Computed values

At the r2SCAN level, the bcc Mo(110) / 9 atomic planes of O-terminated monoclinic MoO2(010) / bcc Mo(110) junction (stack listed bottom to top, 12:3:12 surface unit cells, maximum strain 2.8%, twist between close-packed rows of successive crystals 12° then 12°) (remark: this method missed its lab check; an idealized interface; a layer is distorted or partly rebuilt; a lower structure may exist) shows a work of adhesion (between the lower Mo and the MoO2) of 3.12 J/m².
At the r2SCAN level, the fcc Rh(111)/bcc Nb(110)/fcc Rh(111) sandwich with 4 atomic layers of Nb (layers given from bottom to top, coincidence supercell of 11:9:11 surface cells, strain ≤ 0.4%, close-packed directions rotated by 5° then 5° from one crystal to the next, both leads in the same orientation) (remark: this method missed its lab check; an idealized interface; it has moments that may be an artifact) shows a work of adhesion (between the Nb and the upper Rh) of 5.14 J/m².
According to PBEsol, 7 atomic layers of N-terminated rocksalt TaN(111) between CsCl-type NiAl(110) leads (stack listed bottom to top, 8:11:8 surface unit cells, maximum strain 2.4%, twist between close-packed rows of successive crystals 8° then 8°) (remark: the same calculation in r2SCAN missed its lab check; an idealized interface; a layer is distorted or partly rebuilt; counted to the lower form of the bare face) has a work of adhesion (between the lower NiAl and the TaN) of 1.61 J/m².